Sr₄LaCo₅O₁₅ (C2) / HSE06 / theoretical band-gap energy 0.00 eV
Sr₃La₂N₄ (C2/m) / HSE06 / theoretical band-gap energy 0.21 eV
PdAg8 (I4/mmm) / r2SCAN / theoretical band-gap energy 0.00 eV
ZrSeSI2 (P-1) / HSE06 / theoretical band-gap energy 1.99 eV
AcMgPuO₆ (P312) / HSE06 / theoretical band-gap energy 2.94 eV
Cs₂KYF₆ (Fm3̄m) / HSE06 / theoretical band-gap energy 8.77 eV
C7H7AgO3S (P21/c) / HSE06 / theoretical band-gap energy 4.73 eV
BaMgMnF₇ (P2₁/c) / HSE06 / theoretical band-gap energy 3.60 eV
Sr₂LaIrO₆ (P2₁/c) / HSE06 / theoretical band-gap energy 1.07 eV
Ti₂RuAl (P4/mmm) / r2SCAN / theoretical band-gap energy 0.00 eV
clathrate-II CsNa₂Ge₁₇ / r2SCAN / theoretical band-gap energy 0.00 eV
ZrPd8Al2 (C2/m) / r2SCAN / theoretical band-gap energy 0.00 eV
La₄Ti₅O₂S₁₂ (Amm2) / HSE06 / theoretical band-gap energy 1.06 eV
NaScCl₄ (C2/c) / HSE06 / theoretical band-gap energy 5.04 eV
BaLaON (R3m) / HSE06 / theoretical band-gap energy 1.95 eV
Tm₆IO₁₂ (R3̄) / r2SCAN (remark: 4f levels left out) / theoretical band-gap energy 0.00 eV
YbTiSbO6 (P312) / HSE06 / theoretical band-gap energy 4.54 eV
Rb2Li2P2S6 (C2/m) / HSE06 / theoretical band-gap energy 3.49 eV
C₈H₁₁ClCoN₃O₅P (C2/m) / HSE06 / theoretical band-gap energy 3.68 eV
K₃Mg₂Br₇ (Cmmm) / HSE06 / theoretical band-gap energy 4.49 eV
Ni₂PdPtTe₆ (R3) / r2SCAN / theoretical band-gap energy 0.00 eV
Gd2S3-type yttrium(III) oxide (Pnma) / GW (G₀W₀@r²SCAN) / theoretical band-gap energy 4.82 eV [experiment: Y2O3 (Ia-3): band gap 5.6 eV (approximate)]
Eu₂GaI (P2₁/m) / r²SCAN+rVV10 / theoretical band-gap energy 0.00 eV
MgZnS2 (Pna21) / HSE06 / theoretical band-gap energy 4.03 eV
Rb₃Tl₃CdF₈ (R3̄m) / HSE06 / theoretical band-gap energy 4.96 eV
Sr₂HfZrO₆ (Fm3̄m) / HSE06 / theoretical band-gap energy 5.09 eV
LaAu₂As₂ (Cmcm) / HSE06 / theoretical band-gap energy 0.00 eV
YGaNpO6 (P-31c) / HSE06 / theoretical band-gap energy 3.78 eV
Y2Fe14Ga3C2 (C2/m) / r2SCAN / theoretical band-gap energy 0.00 eV
MgZr2Ir9 (P4/mmm) / r2SCAN / theoretical band-gap energy 0.00 eV
LaCrSbO₆ (Cc) / HSE06 / theoretical band-gap energy 2.80 eV
C10H18N4O2 (P21212) / HSE06 / theoretical band-gap energy 5.80 eV